Simulation summary

With r²SCAN+rVV10, we obtain for triclinic AuTe2S (P-1) an enthalpy of formation of 0.04 eV/atom.